Computed values

Compound, System, Method, Bond length from Nb to the ligand's phosphoryl O [Å], Bond length from Nb to oxo [Å], Bond length from Nb to hydroxide [Å], Bond length from Nb to water [Å]
aqueous [NbO(HPO4)(OH)2(H2O)]⁻, "distorted octahedral, singlet, ligand bound by 2 phosphoryl O, protonated at phosphoryl O; ligand, in any protonation state: phosphate", B3LYP-D4/C-PCM with no outer waters, 2.146, 1.735, 1.947, 2.537